β-Si3N4(0001) (NH2: 6.0 nm⁻², NH: 6.0 nm⁻²), etch step (*N)2(*NH)HfF + HF(g) → (*N)2HfF2···*NH2 (HF adding across the Hf-N back bond (to *NH); Hf in place of the reacting Si atom; the site also has a dative bond to *NH), 1.50 nm² surface cell by r²SCAN+rVV10 -> newly formed Hf–F bond distance in the product state 2.00 Å, newly formed N–H bond distance in the product state 1.03 Å
hydroxylated m-HfO2(-111) (2.3 terminal OH/nm², 2.3 bridging OH/nm², 2.3 H2O/nm²), etch step *Hf + *OH + HF(g) → *Hf-F + H2O(g) (HF turning OH into H2O), 1.31 nm² surface cell by r²SCAN+rVV10 -> d(Hf–F) of the new bond in the product 2.01 Å